{"compound": "GaSc2P", "space_group": "Cmcm, No. 63", "method": "r²SCAN", "magnetic moment [μB/atom]": 0.00}
{"compound": "Ta2Ca3O8", "space_group": "I41/a, No. 88", "method": "HSE06", "magnetic moment [μB/atom]": 0.00}